K₂HfHF₅ (space group Amm2), at 16 GPa / B3PW91 / calculated smallest direct gap 7.668 eV / median energy of the optical transitions 15.26 eV
Pb₅S₂Se₂Te (space group C2/m), under uniaxial strain of -2.25% in the [010] direction, other dimensions fixed / GGA-PBEsol (remark: doubtful: the gap is so narrow that the bands may be crossed or inverted) / calculated smallest direct gap 0.045 eV
Pb₃SeTe₂ (space group P-3m1) / r²SCAN / calculated smallest direct gap 0.961 eV
C₁₀H₁₆N₂O₂ (space group P-1), at 1 GPa / BEEF-vdW / calculated smallest direct gap 3.257 eV
β-Li3PO4 (space group Pmn21) / GW (G0W0@PBEsol) / calculated smallest direct gap 9.061 eV; vs measured: Li3PO4 (γ, Pnma): band gap 8.0 eV (single crystal)
Cs₂US₄ (space group I4/mmm) / r²SCAN+D4 / calculated smallest direct gap 0.740 eV
KPH (space group P1), ε_[100] = -3%, uniaxial / HSE / calculated smallest direct gap 2.718 eV / hole mass (harmonic mean over directions) 1.326 m_e
BaCdPCl (space group R3m) / HSE / calculated smallest direct gap 1.983 eV